| Crystal | Symmetry | System | Theory | Remark | Result |
|---|---|---|---|---|---|
| Hf6VSb2 | P-62m | - | HSE | - | D(E) averaged from about 0.2 eV below to about 0.2 eV above E_F 0.546 states/eV per atom |
| Hf₂Mo₂V₃ | R-3m, No. 166 | - | HSE | doubtful: this method may have relaxed the cell to another structure than the given one | D(E) averaged from about 0.2 eV below to about 0.2 eV above E_F 0.595 states/eV per atom |
| Al₃AuGe₂In₃ | P-62m, No. 189 | +2.4% equibiaxial strain in (10-10), other strain components zero | LDA | - | D(E) averaged from about 0.2 eV below to about 0.2 eV above E_F 0.415 states/eV per atom |
| La₄SbSnTe₂ | P2/m, No. 10 | using the La₄SnAsTe₂ cell parameters | LDA | - | D(E) averaged from about 0.2 eV below to about 0.2 eV above E_F 0.322 states/eV per atom |
| Au₂Nb | P6/mmm, No. 191 | biaxially strained by -3% in the (11-20) plane | r²SCAN | - | D(E) averaged from about 0.2 eV below to about 0.2 eV above E_F 0.287 states/eV per atom; energy difference ΔE with respect to the unstrained lattice 40.33 meV per atom; average in-plane stress (tensile positive) -13.43 GPa |
| MnNi₄PtRu₂ | P4/mmm, No. 123 | - | PBEsol+SOC | - | D(E) averaged from about 0.2 eV below to about 0.2 eV above E_F 1.464 states/eV per atom; largest atomic spin magnetic moment 2.574 Bohr magnetons; maximum on-site orbital magnetic moment (absolute value) 0.043 Bohr magnetons |
| AgO₆OsTa | P312, No. 149 | biaxially strained by -2% in the (0001) plane | r²SCAN | - | D(E) averaged from about 0.2 eV below to about 0.2 eV above E_F 0.249 states/eV per atom; spin polarisation near the Fermi level 99.87 %; largest atomic spin magnetic moment 1.572 Bohr magnetons; energy difference ΔE with respect to the unstrained lattice 9.119 meV per atom; average in-plane stress (tensile positive) -5.510 GPa |
| AsCrNi₆ | P4/mmm, No. 123 | - | r²SCAN | doubtful | D(E) averaged from about 0.2 eV below to about 0.2 eV above E_F 1.009 states/eV per atom; spin polarisation near the Fermi level 10.20 % |